First-principles data

| compound | space group | case | theory | electron effective mass [electron masses] |
|---|---|---|---|---|
| monoclinic SnSi<sub>3</sub>O<sub>8</sub> | C2 | external pressure of 5 GPa | PBEsol | 0.61 |